Computed values

| Crystal | System | Theory | Remark | Result |
|---|---|---|---|---|
| bare TiN(100) slab | reaction [C4H9S]* + ZnEt2 → Et* + [C4H9S]ZnEt (ZnEt2 = diethylzinc) at a full inhibitor layer of butanethiol (bound by BuSH → C4H9S* + ½ H2; 5.6 per nm²), surface cell area 1.78 nm², p = 10 Pa | transition-state theory on rev-vdW-DF2//r²SCAN+rVV10 | not checked against measurements; from a constrained structure, not a true saddle; in the adsorbed product the ligand only bridges to the surface; the products lie above the transition state; the reference layer relaxed to a lower form; the top may be a constrained point on the way into the layer; with estimated vibrations | log10 of the reverse rate constant in s⁻¹ at 250 °C 11.2 |
| a-Al$_2$O$_3$ with 7.2 F/nm² | reaction HfCl4 → HfCl3* + Cl*, surface cell area 1.11 nm², p = 10 Pa | transition-state theory on optB88-vdW//r²SCAN+rVV10 | r2SCAN+rVV10 missed its lab check on sticking probabilities; an unconfirmed saddle; one patch of a glass that a learned potential made; the slab has a lower form; with estimated vibrations | log10 of the reverse rate constant in s⁻¹ at 250 °C 8.9 |
| clean tungsten (110) surface | reaction Zr(NMe2)4 → C8H23N4Zr* + H* (by C-H scission; Zr(NMe2)4 = tetrakis(dimethylamido)zirconium) at a full inhibitor layer of aniline (bound by aniline → C6H6N* + ½ H2; 2.7 per nm²), less one molecule per cell,, surface cell area 1.48 nm², p = 10 Pa | transition-state theory on optB88-vdW//r²SCAN+rVV10 | not checked against measurements; with estimated vibrations | log10 of the reverse rate constant in s⁻¹ at 250 °C 2.5; log10 of the fraction of impinging molecules that react at 250 °C -6.2 |
| Cu2O(100) with 5.6 bridging OH per nm² (a model of copper's native oxide), carrying the product of O-H* + RuCpEt(CO)2 → O-RuEt(CO)2* + CpH | reaction RuEt(CO)2* + H2 → RuH(CO)2* + C2H6, 1.43 nm² cell, gas at 10 Pa | transition-state theory on r²SCAN+rVV10 | not checked against measurements; a higher saddle may lie on the way; its electronic state is in doubt; the path was followed in a higher electronic state; the precursor's own reaction is doubtful | log10 of the reverse rate constant in s⁻¹ at 250 °C 2.4 |
| clean molybdenum (110) surface | reaction MoF6 → MoF4* + F* + F* at a full inhibitor layer of butanal (bound by butanal → C4H7O* + ½ H2; 5.9 per nm²), surface cell area 1.54 nm², p = 10 Pa | transition-state theory on rev-vdW-DF2//r²SCAN+rVV10 | not checked against measurements; each molecule is taken to wait as the bound ion; from a constrained structure, not a true saddle; the inhibitors move aside, over an unknown barrier; the top may be a constrained point on the way into the layer; with estimated vibrations | log10 of the reverse rate constant in s⁻¹ at 400 °C -6.9; log10 of the fraction of impinging molecules that react at 400 °C -9.5 |
| bare WC(0001), ending in W | reaction Hf(NMe2)4 → C8H23HfN4* + H* (by C-H scission; Hf(NMe2)4 = tetrakis(dimethylamido)hafnium) at a full inhibitor layer of (dimethylamino)trimethylsilane (bound by SiMe3(NMe2) → SiC4H12N* + CH3*; 1.1 per nm²), 0.88 nm² cell, gas at 10 Pa | transition-state theory on optB88-vdW//r²SCAN+rVV10 | not checked against measurements; from a constrained structure, not a true saddle; other bonds change too; with estimated vibrations | log10 of the reverse rate constant in s⁻¹ at 250 °C 4.3 |
| pristine C54-TiSi$_2$(001) | reaction C2H5O* + H2 → EtOH + H* at a full inhibitor layer of ethanol (bound by EtOH → C2H5O* + H*; 5.1 per nm²), surface cell area 1.57 nm², p = 10 Pa | transition-state theory on r²SCAN+rVV10 | this method missed its lab check on layers' densities and losses; other bonds change too; the reference surface relaxed to a lower form; the slab has a lower form; the surface rearranged as it relaxed | log10 of the reverse rate constant in s⁻¹ at 250 °C 9.6; Arrhenius activation energy for product desorption into the gas phase at 250 °C 1.06 eV; log10 of the prefactor of desorption of the gaseous product in s⁻¹ at 250 °C 17.1; log10(k$_{des}$/s⁻¹) of the gaseous product at 250 °C 6.9 |
| uncovered t-W$_2$N(001), β-Mo$_2$N prototype | reaction Ru(tmm)(CO)3 → C7H5O3Ru* + H* (by C-H scission, on the surface's metal atoms; Ru(tmm)(CO)3 = tricarbonyl(trimethylenemethane)ruthenium), surface cell area 1.46 nm², p = 10 Pa | transition-state theory on rev-vdW-DF2//r²SCAN+rVV10 | this method missed its lab check on sticking probabilities; its electronic state is in doubt; the slab has a lower form | log10 of the reverse rate constant in s⁻¹ at 250 °C 5.8; log10 of the fraction of impinging molecules that react at 250 °C 0.0 |
| clean ruthenium (0001) surface | reaction Hf(NMe2)4 → C8H23HfN4* + H* (by C-H scission; Hf(NMe2)4 = tetrakis(dimethylamido)hafnium) at a full inhibitor layer of CF3C2H4SH (bound by CF3C2H4SH → C3H4SF3* + ½ H2; 5.7 per nm²), less one molecule per cell,, surface cell area 1.57 nm², p = 10 Pa | transition-state theory on optB88-vdW//r²SCAN+rVV10 | not checked against measurements; a product has no bond to the surface, and might desorb; an unconfirmed saddle; the reference layer relaxed to a lower form; with estimated vibrations | log10 of the reverse rate constant in s⁻¹ at 250 °C 2.8 |
| NiSi(010) (bare, space group Pnma, shortest axis b) | reaction C4H9S* → C4H9* + S* at a full inhibitor layer of butanethiol (bound by BuSH → C4H9S* + H*; 4.4 per nm²), supercell area of 1.13 nm² | transition-state theory on r²SCAN+rVV10 | this method missed its lab check on layers' densities and losses; a lower path may exist; the products may lie far above their lowest places; the slab has a lower form; with estimated vibrations | log10 of the reverse rate constant in s⁻¹ at 250 °C 9.3 |
| amorphous HfO$_2$ with 6.7×10¹⁴ OH/cm² | reaction [C4H9S]* + Y(MeCp)3 → MeCp* + [C4H9S]Y(MeCp)2 (Y(MeCp)3 = tris(methylcyclopentadienyl)yttrium) at a full inhibitor layer of butanethiol (bound by BuSH + OH* → C4H9S* + H2O; 3.3 per nm²), surface cell area 1.19 nm², p = 10 Pa | transition-state theory on HSE06-D3(BJ)//r²SCAN+rVV10 | not checked against measurements; from a constrained structure, not a true saddle; in the adsorbed product the ligand only bridges to the surface; one patch of a glass that a learned potential made; with estimated vibrations | log10 of the reverse rate constant in s⁻¹ at 250 °C 5.5 |
| clean iridium (111) surface | reaction SiC5H14N* → SiC4H12N* + CH* + H* at a full inhibitor layer of (dimethylamino)trimethylsilane (bound by SiMe3(NMe2) → SiC5H14N* + ½ H2; 1.9 per nm²), supercell area of 1.59 nm² | transition-state theory on r²SCAN+rVV10 | this method missed its lab check on layers' densities and losses; other bonds change too; the products may lie far above their lowest places; with estimated vibrations | log10 of the reverse rate constant in s⁻¹ at 250 °C -2.6 |